DFT results

## Nb1 Ta1 Te8 W2 [Pm, No. 6]
PBEsol results
average nearest-neighbor distance around Nb (CN = 8): 2.821 Å
average nearest-neighbor distance around Ta (CN = 8): 2.823 Å

## I2 Nb1 Se16 Ta3 [F222, No. 22]
PBEsol results
average nearest-neighbor distance around Nb (CN = 8): 2.650 Å